First-principles data

Mo2RhNi5 in Amm2 / PBEsol / V/N: 12 Å³/atom
Rh2Sn3Pb in Fmm2 / HSE06 / softest optical mode frequency at q = 0 (negative if unstable): 85.74 1/cm